[r²SCAN] BaSrYFeO6 (space group No. 216): electron effective mass m* = 1.02 m₀
[r²SCAN] BeZn6Se7 (space group No. 160): electron effective mass m* = 0.14 m₀